Calculated properties

harmonic transition-state theory on r2SCAN+rVV10//rev-vdW-DF2 gives the elementary step Mo((CH3)3CN)2(N(CH3)2)2(ads) → Mo((CH3)3CN)2(CH3NCH2)(N(CH3)2)(ads) + H(ads) on CO-precovered Mo(110) (9.1 CO nm⁻²) (surface cell area 1.75 nm²) (remark: the same calculation in rev-vdW-DF2 missed its lab check on clean surfaces' barriers; any barrier to entering the layer is left out; may be too fast, as any rise to the separated fragments isn't counted) a base-10 logarithm of the reaction probability per incident gas molecule at 300 °C, if not blocked by the layer of -0.4.